Q: What does r²SCAN give for the Al–Al complex (Al_Y–Al_Y) in cubic Y₂O₃ (space group Ia-3) (charge 0, C1 symmetry, local vibrational mode: the 2nd highest of 3, mainly a stretch of O-Al) (remark: the structure may be metastable in r2SCAN; may lie within the host's longitudinal optical band)?
A: The modal KE fraction (O neighbour, 1.83 Å from defect Al) is 0.50, the E_kin(atom)/E_kin(mode) for the defect Al closer to its nearest O is 0.13, the modal KE fraction (O neighbour, 1.82 Å from defect Al) is 0.06, the modal KE fraction (O neighbour, 1.85 Å from defect Al) is 0.05 and the fraction of the mode's kinetic energy on a nearby O atom is 0.03.

Task: estimate the r²SCAN result for N on S's site next to interstitial H in 2H-WS2 (space group P63/mmc) (2H polytype, at the measured lattice, charge 0, C3v symmetry, local vibrational mode: the 3rd highest of 4).
Answer: kinetic energy distribution (KED) fraction for the N atom in the defect 0.86, kinetic energy distribution (KED) fraction for the H atom in the defect 0.06 and angle of the mode eigenvector to the crystallographic c axis at the defect's nitrogen atom 0 deg

Task: estimate the r²SCAN result for the P–P complex (P_In–P_In) in zinc-blende InP (charge 0, C1 symmetry, local vibrational mode: the 3rd highest of 15 found about its light atoms) (remark: further local modes may be missing).
Answer: fraction of the mode's kinetic energy on the defect P whose nearest-P distance is the longer 0.45, fraction of the mode's kinetic energy on one P atom 2.27 Å from the defect P atom 0.33, fraction of the mode's kinetic energy on one P atom 2.29 Å from the defect P atom 0.09, fraction of the mode's kinetic energy on one P atom 2.28 Å from the defect P atom 0.07 and deviation of the mode displacement from a ⟨111⟩ axis for the defect P farther from its nearest P 16 deg

Q: What does r²SCAN give for Li on Zn's site next to interstitial Li in wurtzite ZnO (space group P63mc) (charge 0, Cs symmetry, local vibrational mode: the highest of 8, shared by the defect's Li and Li) (remark: the structure may be metastable in r2SCAN)?
A: The E_kin(atom)/E_kin(mode) for the defect Li farther from its nearest O is 0.39, the E_kin(atom)/E_kin(mode) for the defect Li closer to its nearest O is 0.34, the modal KE fraction (O neighbour, 1.81 Å from defect Li) is 0.12, the modal KE fraction (O neighbour, 1.82 Å from defect Li) is 0.09 and the angle of the vibration direction to the c-axis for the defect's lithium atom with the greater distance to its nearest oxygen neighbor is 78 deg.